First-principles data

- C2H4N2O2 (space group P21/c): PBEsol+D3(BJ) computed E<sub>g</sub>^dir 3.491 eV
- CuCPS (space group Cm): DFT (LDA) DOS within ~0.4 eV of E<sub>F</sub> 0.148 states/eV per atom